DFT results

| Crystal | Symmetry | Case | Theory | Result |
|---|---|---|---|---|
| P4O7Se | P21/c | (021) surface | r2SCAN+rVV10 | surface energy 0.13 J/m2 |
| Ni₂B | I4/mcm | (111) face, no spin | r²SCAN | work function 4.95 eV |